## O₂(ads) on CH₂CHCH₂-precovered Ir(211) with a CH₂CHCH₂ areal density of 1.8 × 10^14 cm⁻², supercell area of 1.09 nm²
rev-vdW-DF2 results
net Bader charge on the adsorbate: -0.77 e
work function change on adsorption: 0.43 eV
highest harmonic wavenumber of the adsorbate: 604 cm-1